Simulation summary

According to PBE, monoclinic Ba₄InNbO₈ [C2/m] (12 GPa) (remark: doubtful) has a m_h* (harmonic average over directions) of 1.512 mₑ.
At the r2SCAN level, orthorhombic Ti₂N₂O [Cmc2₁] ((100) in-plane biaxial strain of -1%) (remark: doubtful) shows a m_h* (harmonic average over directions) of 2.091 mₑ.
At the WC level, PbCaZr2O6 [Cmmm] shows a m_h* (harmonic average over directions) of 0.519 mₑ.
According to LDA, Ga2AlN3 [P63mc] has a m_h* (harmonic average over directions) of 0.562 mₑ.
At the PBE level, Ruddlesden–Popper Sr3Ti2O7 [I4/mmm] (-2.4% uniaxial strain along [110]) shows a m_h* (harmonic average over directions) of 1.441 mₑ, a strain energy of 5.613 meV/atom and a uniaxial tensile stress (negative in compression) of -5.548 GPa.
At the PBE level, AlIn3O6 [R3] (-3% biaxial strain in the (10-10) plane, other dimensions held) (remark: doubtful) shows a m_h* (harmonic average over directions) of 2.093 mₑ and a strain energy of 26.96 meV/atom.
According to PBE+D3(BJ), trigonal In₃GaSe₄ [P3m1] (-1% axial strain in the [112̄0] direction) has a m_h* (harmonic average over directions) of 0.137 mₑ, a strain energy of 0.547 meV/atom and a uniaxial tensile stress (negative in compression) of -0.611 GPa.
At the vdW-DF level, YTaO4 [P-4m2] shows a m_h* (harmonic average over directions) of 1.534 mₑ.
At the PBEsol level, ZrSn2S6 [C2/m] (-0.75% biaxial strain in the (001) plane) shows a m_h* (harmonic average over directions) of 1.064 mₑ.
According to PBEsol, tetragonal Li₄BaN₂ [I4₁/amd] (+1% biaxial strain in (110), no Poisson relaxation) (remark: doubtful) has a m_h* (harmonic average over directions) of 2.064 mₑ.
At the PBEsol+D3(BJ) level, monoclinic InAl₃SbAs₃ [Cm] shows a m_h* (harmonic average over directions) of 0.162 mₑ.
According to PBE+D3(BJ), orthorhombic AlB₂N₃ [Amm2] (remark: doubtful) has a m_h* (harmonic average over directions) of 1.319 mₑ.
At the GLLB-SC level, triclinic WMoTeSe₃ [P1] shows a m_h* (harmonic average over directions) of 1.113 mₑ.
According to WC, cotunnite-type strontium hydride [Pnma] ((001) in-plane biaxial strain of -3.6%) has a m_h* (harmonic average over directions) of 1.918 mₑ, a strain energy of 9.658 meV/atom and an average in-plane stress (tensile positive) of -3.153 GPa.
According to PBE, rhombohedral In₅AlN₆ [R3] (-3.6% biaxial strain in (0001), no Poisson relaxation) has a m_h* (harmonic average over directions) of 0.152 mₑ and an average in-plane stress (tensile positive) of -13.29 GPa.
According to PBEsol, tetragonal Al₅P₂As₂Sb [I4̄m2] (remark: doubtful) has a m_h* (harmonic average over directions) of 0.411 mₑ.
According to r2SCAN+D3(BJ), Ga2TeSe [P3m1] has a m_h* (harmonic average over directions) of 0.190 mₑ.
According to PBE, Tl6NbAsSe8 [P-43m] has a m_h* (harmonic average over directions) of 1.115 mₑ.
According to revPBE, lanarkite-type dilead molybdate (+2% axial strain in the [010] direction) has a m_h* (harmonic average over directions) of 2.411 mₑ.
At the PBEsol level, orthorhombic magnesium silicon arsenide [Pna2₁] shows a m_h* (harmonic average over directions) of 0.279 mₑ.
At the PBEsol level, Sr2ZrPbO6 [Pmm2] shows a m_h* (harmonic average over directions) of 1.359 mₑ.
At the rev-vdW-DF2 level, orthorhombic YSc₂In₂N₅ [Immm] (remark: doubtful) shows a m_h* (harmonic average over directions) of 0.479 mₑ.
According to WC, ScInAl2O6 [R3] (-4.5% uniaxial strain along [0001], other dimensions held) has a m_h* (harmonic average over directions) of 0.894 mₑ.
As measured, unstrained SiC (3C, F-43m) has a hole mass of 0.45 m_e. At the PBE+D3(BJ) level, 3C-silicon carbide [F4̄3m] (-1.5% axial strain in the [001] direction) shows a m_h* (harmonic average over directions) of 0.494 mₑ, a strain energy of 2.510 meV/atom and a uniaxial tensile stress (negative in compression) of -4.687 GPa.